## tetragonal LiPtTi4 (space group P4/mmm), under biaxial strain of -2.4% in the (110) plane
SCAN+rVV10 results
calculated band gap: 0.0 eV

## rhombohedral Cs4SSe (space group R-3m)
HSE06 results
calculated band gap: 2.7 eV

## InSi2 (space group R-3m)
HSE06 results
calculated band gap: 0.0 eV

## orthorhombic Mn3FeB2 (space group Fmm2), under biaxial strain of -1% in the (001) plane
HSE12s results
calculated band gap: 0.0 eV

## orthorhombic V2B3 (space group Cmcm), under biaxial strain of +2% in the (001) plane
PBEsol results
calculated band gap: 0.0 eV

## tetragonal Sn2YMg (space group I4/mmm)
r2SCAN results
calculated band gap: 0.0 eV

## monoclinic AlAuCs2H6 (space group Cm), lattice parameters set to Cs2AuGaH6 values
PBEsol results
calculated band gap: 3.5 eV

## tetragonal Cd4ZnS4Te (space group I-4)
r2SCAN results
calculated band gap: 1.5 eV

## AlZr2Sn (space group I4/mmm)
HSE06 results
calculated band gap: 0.0 eV

## orthorhombic TiAgNaRb2Se4 (space group C222), pressurized to 2 GPa
r²SCAN50 results
calculated band gap: 4.6 eV

## monoclinic MoZrS4 (space group Pm), under biaxial strain of +3% in the (001) plane
GFN1-xTB (tight binding) results
remark: doubtful: it relaxed to a cell whose proportions differ from the given one's by over 8%
calculated band gap: 0.0 eV

## trigonal Mg4Hg2SeTe5 (space group P3m1), uniaxial [11-20] strain of +1.6%, laterally clamped
r2SCAN results
calculated band gap: 0.2 eV

## Cd2Ge2P3As (space group C2)
HSE06 results
calculated band gap: 1.3 eV

## K3Na6As2P (space group Immm), +3% biaxial strain in the (010) plane
r²SCAN+D3(BJ)+SOC results
calculated band gap: 1.0 eV

## tetragonal NbK2F4 (space group I4/mmm)
WC results
calculated band gap: 0.0 eV

## orthorhombic MoBiN3 (space group Cmcm), under biaxial strain of -2% in the (001) plane
HSE06 results
calculated band gap: 0.9 eV

## cubic Cu2ScMg (space group Fm-3m), under biaxial strain of -1% in the (111) plane
HSE06 results
calculated band gap: 0.0 eV

## SrGa4O7 (space group C2/c), +1.5% uniaxial strain along [010]
SCAN0 results
calculated band gap: 5.3 eV

## monoclinic Pd4Y3LaO10 (space group Pm), under biaxial strain of -1.2% in the (001) plane
PBE0 results
calculated band gap: 3.8 eV

## La3SbBi2 (space group Immm)
r2SCAN results
calculated band gap: 0.0 eV

## tetragonal Zn2IrAl (space group I-4m2)
HSE06 results
calculated band gap: 0.0 eV

## tetragonal Ni3Ru3MoTi (space group P4mm)
revTPSS results
calculated band gap: 0.0 eV

## orthorhombic LaO2 (space group Immm)
HSE06 results
calculated band gap: 4.6 eV

## BaLaTe2 (space group R-3m), +2% biaxial strain in the (0001) plane
SOGGA results
calculated band gap: 0.0 eV

## orthorhombic PtSi2 (space group Pnnm)
HSE06 results
calculated band gap: 0.0 eV

## cubic zinc fluosilicate (space group Fm-3m)
HSE06 results
calculated band gap: 8.3 eV

## CdCu6In (space group P-6m2)
HSE06 results
calculated band gap: 0.0 eV

## orthorhombic CuRb2Br3Cl (space group Amm2)
HSE06 results
remark: not the ground state
calculated band gap: 2.0 eV

## RbAgCdTe2 (space group I-4m2)
DD-r²SCANH results
calculated band gap: 2.0 eV

## wurtzite SiGe, under +2.4% shear between [11-20] and [0001]
LDA results
calculated band gap: 0.4 eV
expt.: Si0.5Ge0.5 (alloy, amorphous): optical gap 1.45 eV (film, hydrogenated a-Si,Ge:H, about 50 at.% Ge, glow discharge, Tauc plot)

## orthorhombic GeSi3 (space group Pmn21)
ωB97X results
calculated band gap: 5.2 eV

## rhombohedral SrRaBr4 (space group R-3m), under biaxial strain of +1% in the (0001) plane
r²SCAN+rVV10 results
calculated band gap: 4.6 eV